{"formula": "I-adsorbed Ir(100) (θ = 6.8 I/nm², initially adsorbate-free surface)", "case": "1.18 nm² supercell", "xc": "r²SCAN+rVV10", "mean Bader charge before the modification (surface Ir bonded to 1 I of the added atoms) [e]": -0.06, "mean Bader charge after the modification (surface Ir bonded to 1 I of the added atoms) [e]": 0.00, "mean length of the intact back bonds to Ir before the modification (surface Ir bonded to 1 I of the added atoms) [Å]": 2.673, "mean length of the intact back bonds to Ir after the modification (surface Ir bonded to 1 I of the added atoms) [Å]": 2.684}
{"formula": "otherwise bare NiSi(010) slab (Pnma, with b the smallest lattice parameter) carrying 3.5 S adatoms per nm²", "case": "1.13 nm² supercell", "xc": "r²SCAN+rVV10", "remark": "a rebuilt layer, which a real surface needn't reach; the starting surface has a lower form", "mean Bader charge before the modification (surface Ni bonded to 1 S of the added atoms) [e]": -0.41, "mean Bader charge after the modification (surface Ni bonded to 1 S of the added atoms) [e]": -0.39, "mean length of the intact back bonds to Si before the modification (surface Ni bonded to 1 S of the added atoms) [Å]": 2.285, "mean length of the intact back bonds to Si after the modification (surface Ni bonded to 1 S of the added atoms) [Å]": 2.253}
{"formula": "GaN(10-10), with one OH on each top Ga and one H on each top N, after adsorbing 1.0 HF per nm²", "case": "0.99 nm² cell", "xc": "r²SCAN+rVV10", "remark": "a rebuilt layer, which a real surface needn't reach", "mean Bader charge before the modification (surface Ga bonded to 1 F of the added atoms) [e]": 1.75, "mean Bader charge after the modification (surface Ga bonded to 1 F of the added atoms) [e]": 1.84, "mean length of the intact back bonds to N before the modification (surface Ga bonded to 1 F of the added atoms) [Å]": 1.943, "mean length of the intact back bonds to N after the modification (surface Ga bonded to 1 F of the added atoms) [Å]": 1.916}
{"formula": "initially bare α-quartz SiO2(0001), closed by siloxane bridges, after replacing 2.8 O per nm² by S", "case": "1.44 nm² supercell", "xc": "r²SCAN+rVV10", "mean Bader charge before the modification (lifted surface Si bonded to 2 S of the added atoms) [e]": 3.35, "mean Bader charge after the modification (lifted surface Si bonded to 2 S of the added atoms) [e]": 3.07, "mean length of the intact back bonds to O before the modification (lifted surface Si bonded to 2 S of the added atoms) [Å]": 1.606, "mean length of the intact back bonds to O after the modification (lifted surface Si bonded to 2 S of the added atoms) [Å]": 1.628}
{"formula": "initially bare rutile GeO2(110), after replacing 1.9 O per nm² by 2 Br each", "case": "1.07 nm² cell", "xc": "r²SCAN+rVV10", "remark": "sensitive to the slab's thickness", "mean Bader charge before the modification (surface Ge bonded to 1 Br of the added atoms) [e]": 2.54, "mean Bader charge after the modification (surface Ge bonded to 1 Br of the added atoms) [e]": 2.42, "mean length of the intact back bonds to O before the modification (surface Ge bonded to 1 Br of the added atoms) [Å]": 1.907, "mean length of the intact back bonds to O after the modification (surface Ge bonded to 1 Br of the added atoms) [Å]": 1.909}
{"formula": "initially bare c-TaN(100), with 10.4 N per nm² each exchanged for 2 O", "case": "0.77 nm² supercell", "xc": "r²SCAN+rVV10", "remark": "a rebuilt layer, which a real surface needn't reach; r2SCAN+rVV10's magnetism here may be an artefact; the slab may be too thin; the starting surface has a lower form", "mean Bader charge before the modification (lifted surface Ta bonded to 5 O of the added atoms) [e]": 1.90, "mean Bader charge after the modification (lifted surface Ta bonded to 5 O of the added atoms) [e]": 2.91}
{"formula": "a rearranged form of bare monoclinic ZrO2(001), after replacing 8.4 O per nm² by 2 F each", "case": "1.07 nm² cell", "xc": "r²SCAN+rVV10", "remark": "a rebuilt layer, which a real surface needn't reach", "mean Bader charge before the modification (surface Zr bonded to 4 F of the added atoms) [e]": 2.61, "mean Bader charge after the modification (surface Zr bonded to 4 F of the added atoms) [e]": 2.78, "mean length of the intact back bonds to O before the modification (surface Zr bonded to 4 F of the added atoms) [Å]": 2.177, "mean length of the intact back bonds to O after the modification (surface Zr bonded to 4 F of the added atoms) [Å]": 2.190}
{"formula": "initially bare 4H-SiC(11-20) after adsorption of 1.9 F per nm²", "case": "1.07 nm² supercell", "xc": "r²SCAN+rVV10", "mean Bader charge before the modification (surface Si bonded to 1 F of the added atoms) [e]": 2.76, "mean Bader charge after the modification (surface Si bonded to 1 F of the added atoms) [e]": 3.07, "mean length of the intact back bonds to C before the modification (surface Si bonded to 1 F of the added atoms) [Å]": 1.796, "mean length of the intact back bonds to C after the modification (surface Si bonded to 1 F of the added atoms) [Å]": 1.850}
{"formula": "initially bare GaAs(110), after adsorbing 8.9 H per nm²", "case": "1.35 nm² cell", "xc": "r²SCAN+rVV10", "mean Bader charge before the modification (surface As bonded to 1 H of the added atoms) [e]": -0.63, "mean Bader charge after the modification (surface As bonded to 1 H of the added atoms) [e]": -0.32, "mean length of the intact back bonds to Ga before the modification (surface As bonded to 1 H of the added atoms) [Å]": 2.435, "mean length of the intact back bonds to Ga after the modification (surface As bonded to 1 H of the added atoms) [Å]": 2.450}
{"formula": "originally bare rutile-type SnO2(110) slab with 7.0 O nm⁻² removed and 2 F added in place of each", "case": "1.29 nm² supercell", "xc": "r²SCAN+rVV10", "remark": "a rebuilt layer, which a real surface needn't reach; sensitive to the slab's thickness", "mean Bader charge before the modification (lifted surface Sn bonded to 6 F of the added atoms) [e]": 2.57, "mean Bader charge after the modification (lifted surface Sn bonded to 6 F of the added atoms) [e]": 2.79}
{"formula": "rearranged form of fluorinated α-Al2O3(1-102), with terminal F and bridging F, after adsorbing 4.9 HF per nm²", "case": "1.22 nm² supercell", "xc": "r²SCAN+rVV10", "remark": "a rebuilt layer, which a real surface needn't reach", "mean Bader charge before the modification (lifted surface O bonded to 2 H of the added atoms) [e]": -1.71, "mean Bader charge after the modification (lifted surface O bonded to 2 H of the added atoms) [e]": -1.31, "mean length of the intact back bonds to Al before the modification (lifted surface O bonded to 2 H of the added atoms) [Å]": 1.798, "mean length of the intact back bonds to Al after the modification (lifted surface O bonded to 2 H of the added atoms) [Å]": 1.899}
{"formula": "initially bare Si0.5Ge0.5(100), with buckled dimers (p(2×2)), after adsorbing 1.6 H per nm²", "case": "1.23 nm² cell", "xc": "r²SCAN+rVV10", "remark": "one random arrangement of the alloy", "mean Bader charge before the modification (surface Si bonded to 1 H of the added atoms) [e]": 0.02, "mean Bader charge after the modification (surface Si bonded to 1 H of the added atoms) [e]": 0.83, "mean length of the intact back bonds to Ge, Si before the modification (surface Si bonded to 1 H of the added atoms) [Å]": 2.379, "mean length of the intact back bonds to Ge, Si after the modification (surface Si bonded to 1 H of the added atoms) [Å]": 2.398}
{"formula": "HF/hexagonal La2O3(0001) at 5.8 HF nm⁻², from the clean surface", "case": "1.20 nm² supercell", "xc": "r²SCAN+rVV10", "remark": "a rebuilt layer, which a real surface needn't reach", "mean Bader charge before the modification (lifted surface O bonded to 1 H of the added atoms) [e]": -1.43, "mean Bader charge after the modification (lifted surface O bonded to 1 H of the added atoms) [e]": -1.32, "mean length of the intact back bonds to La before the modification (lifted surface O bonded to 1 H of the added atoms) [Å]": 2.721, "mean length of the intact back bonds to La after the modification (lifted surface O bonded to 1 H of the added atoms) [Å]": 2.627}
{"formula": "single-layer MoS2 with 1.4 adsorbed H atoms per nm²", "case": "1.40 nm² supercell", "xc": "r²SCAN+rVV10", "mean Bader charge before the modification (surface S bonded to 2 H of the added atoms) [e]": -0.66, "mean Bader charge after the modification (surface S bonded to 2 H of the added atoms) [e]": -0.23, "mean length of the intact back bonds to Mo before the modification (surface S bonded to 2 H of the added atoms) [Å]": 2.403, "mean length of the intact back bonds to Mo after the modification (surface S bonded to 2 H of the added atoms) [Å]": 2.515}
{"formula": "initially bare Rh(111), after adsorbing 16.1 S per nm²", "case": "0.75 nm² cell", "xc": "r²SCAN+rVV10", "remark": "a rebuilt layer, which a real surface needn't reach; r2SCAN+rVV10's magnetism here may be an artefact", "mean Bader charge before the modification (surface Rh bonded to 1 S of the added atoms) [e]": 0.05, "mean Bader charge after the modification (surface Rh bonded to 1 S of the added atoms) [e]": 0.06, "mean length of the intact back bonds to Rh before the modification (surface Rh bonded to 1 S of the added atoms) [Å]": 2.675, "mean length of the intact back bonds to Rh after the modification (surface Rh bonded to 1 S of the added atoms) [Å]": 2.713}
{"formula": "initially bare tetragonal SrTiO3(001), SrO-ended, after adsorbing 7.4 HCl per nm²", "case": "1.21 nm² cell", "xc": "r²SCAN+rVV10", "remark": "a rebuilt layer, which a real surface needn't reach", "mean Bader charge before the modification (lifted surface Sr bonded to 5 Cl of the added atoms) [e]": 1.61, "mean Bader charge after the modification (lifted surface Sr bonded to 5 Cl of the added atoms) [e]": 1.65}
{"formula": "germanium (100)-(2×1) with a single chlorine on each dimer atom, after 4.7 Cl per nm² are replaced by fluorine", "case": "1.28 nm² supercell", "xc": "r²SCAN+rVV10", "mean Bader charge before the modification (surface Ge bonded to 1 F of the added atoms) [e]": 0.52, "mean Bader charge after the modification (surface Ge bonded to 1 F of the added atoms) [e]": 0.72, "mean length of the intact back bonds to Ge before the modification (surface Ge bonded to 1 F of the added atoms) [Å]": 2.473, "mean length of the intact back bonds to Ge after the modification (surface Ge bonded to 1 F of the added atoms) [Å]": 2.471}
{"formula": "initially bare Au(100), after adsorbing 0.7 Cl per nm²", "case": "1.34 nm² cell", "xc": "r²SCAN+rVV10", "mean Bader charge before the modification (surface Au bonded to 1 Cl of the added atoms) [e]": -0.04, "mean Bader charge after the modification (surface Au bonded to 1 Cl of the added atoms) [e]": 0.11, "mean length of the intact back bonds to Au before the modification (surface Au bonded to 1 Cl of the added atoms) [Å]": 2.891, "mean length of the intact back bonds to Au after the modification (surface Au bonded to 1 Cl of the added atoms) [Å]": 2.956}
{"formula": "Cu2O(111) slab with 4.8 HCl per nm² adsorbed on its originally bare surface", "case": "1.24 nm² supercell", "xc": "r²SCAN+rVV10", "remark": "a rebuilt layer, which a real surface needn't reach", "mean Bader charge before the modification (surface O bonded to 1 H of the added atoms) [e]": -1.08, "mean Bader charge after the modification (surface O bonded to 1 H of the added atoms) [e]": -1.21, "mean length of the intact back bonds to Cu before the modification (surface O bonded to 1 H of the added atoms) [Å]": 1.800, "mean length of the intact back bonds to Cu after the modification (surface O bonded to 1 H of the added atoms) [Å]": 1.859}
{"formula": "Br-covered (15.3 per nm²) rearranged C54-TiSi2(001), starting from the bare surface", "case": "1.57 nm² supercell", "xc": "r²SCAN+rVV10", "remark": "a lower structure may exist; a rebuilt layer, which a real surface needn't reach; r2SCAN+rVV10's magnetism here may be an artefact", "mean Bader charge before the modification (lifted surface Si bonded to 2 Br of the added atoms) [e]": -0.78, "mean Bader charge after the modification (lifted surface Si bonded to 2 Br of the added atoms) [e]": 1.25, "mean length of the intact back bonds to Si before the modification (lifted surface Si bonded to 2 Br of the added atoms) [Å]": 2.368, "mean length of the intact back bonds to Si after the modification (lifted surface Si bonded to 2 Br of the added atoms) [Å]": 2.383}
{"formula": "initially bare diamond(100), with symmetric dimers (2×1), after adsorbing 7.9 HCl per nm²", "case": "1.01 nm² cell", "xc": "r²SCAN+rVV10", "remark": "r2SCAN+rVV10's magnetism here may be an artefact", "mean Bader charge before the modification (surface C bonded to 1 Cl of the added atoms) [e]": -0.04, "mean Bader charge after the modification (surface C bonded to 1 Cl of the added atoms) [e]": 0.12, "mean length of the intact back bonds to C before the modification (surface C bonded to 1 Cl of the added atoms) [Å]": 1.469, "mean length of the intact back bonds to C after the modification (surface C bonded to 1 Cl of the added atoms) [Å]": 1.566}
{"formula": "initially bare NbN(100), after replacing 5.2 N per nm² by 3 F each", "case": "0.78 nm² supercell", "xc": "r²SCAN+rVV10", "remark": "a rebuilt layer, which a real surface needn't reach; the slab may be too thin", "mean Bader charge before the modification (surface Nb bonded to 2 F of the added atoms) [e]": 1.81, "mean Bader charge after the modification (surface Nb bonded to 2 F of the added atoms) [e]": 1.81, "mean length of the intact back bonds to N before the modification (surface Nb bonded to 2 F of the added atoms) [Å]": 2.192, "mean length of the intact back bonds to N after the modification (surface Nb bonded to 2 F of the added atoms) [Å]": 2.145}
{"formula": "bixbyite-type Y2O3(111) prefluorinated with 3.1 F/nm² in bridge sites, after uptake of 4.1 HF/nm²", "case": "1.94 nm² supercell", "xc": "r²SCAN+rVV10", "remark": "a rebuilt layer, which a real surface needn't reach", "mean Bader charge before the modification (surface Y bonded to 1 F of the added atoms) [e]": 2.22, "mean Bader charge after the modification (surface Y bonded to 1 F of the added atoms) [e]": 2.26, "mean length of the intact back bonds to F, O before the modification (surface Y bonded to 1 F of the added atoms) [Å]": 2.282, "mean length of the intact back bonds to F, O after the modification (surface Y bonded to 1 F of the added atoms) [Å]": 2.325}
{"formula": "Cl-adsorbed Co(0001) (θ = 19.0 Cl/nm², initially adsorbate-free surface)", "case": "0.63 nm² supercell", "xc": "r²SCAN+rVV10", "remark": "a lower structure may exist; a rebuilt layer, which a real surface needn't reach", "mean Bader charge before the modification (lifted surface Co bonded to 4 Cl of the added atoms) [e]": -0.02, "mean Bader charge after the modification (lifted surface Co bonded to 4 Cl of the added atoms) [e]": 1.16, "mean length of the intact back bonds to Co before the modification (lifted surface Co bonded to 4 Cl of the added atoms) [Å]": 2.463, "mean length of the intact back bonds to Co after the modification (lifted surface Co bonded to 4 Cl of the added atoms) [Å]": 2.982}
{"formula": "F-adsorbed W(100) (θ = 30.0 F/nm², initially adsorbate-free surface)", "case": "0.80 nm² supercell", "xc": "r²SCAN+rVV10", "remark": "a rebuilt layer, which a real surface needn't reach; r2SCAN+rVV10's magnetism here may be an artefact", "mean Bader charge before the modification (lifted surface W bonded to 6 F of the added atoms) [e]": -0.11, "mean Bader charge after the modification (lifted surface W bonded to 6 F of the added atoms) [e]": 3.41}